Simulation summary

MACE-MPA-0 (machine-learned potential) run on tetragonal lithium cadmium gallium selenide LiCd₂GaSe₄ [I4̄2m] finished: elastic stiffness coefficient c44 = 22.66 GPa, largest normal-mode wavenumber at the simulation cell's Brillouin-zone center = 298.0 cm-1, Poisson's ratio (Hill) = 0.314, v_L (polycrystal) = 3.451 km/s, polycrystalline transverse sound velocity = 1.795 km/s, θ_D from elastic constants = 199.1 K